DFT results

We ran GGA-PBEsol on In4PbBi3 (I4/mcm) (r2SCAN structure) (remark: without dispersion, so weakly bound layers or chains may lie too far apart) and found that its mean Fermi velocity v_F is 6.58 ×10⁵ m/s. We ran HSE on NbNiAs2 (Pnma) (r2SCAN structure, axes b < a < c) and found that its mean Fermi velocity v_F is 4.66 ×10⁵ m/s.